Q: What does GFN1-xTB (tight binding) give for orthorhombic Si₇Sn (Amm2) (+2% equibiaxial strain in (001))?
A: The energy relative to the unstrained cell is 6.430 meV/atom and the mean in-plane stress, positive in tension is 2.174 GPa.

Task: estimate the SevenNet-0 (machine-learned potential) result for tetragonal HfO₆Sr₂Ti (I4/m) (remark: without LO-TO splitting).
Answer: highest zone-center phonon 793 cm⁻¹

Task: estimate the GGA-PBE result for a two-dimensional (2D) nanosheet of AuBr₄Ga.
Answer: mean distance to the nearest neighbour 2.616 Å, height between the outermost atoms 3.198 Å, lattice constant a 3.843 Å, lattice constant b 7.529 Å and mean distance from the Au site to its 6 nearest neighbours 2.954 Å

Task: estimate the GW (G0W0@PBE) result for orthorhombic tantalum pentoxide (Cmmm).
Answer: calculated band gap 3.4 eV
Measurements on Ta2O5 (phase not stated) find a band gap of 4.0 eV.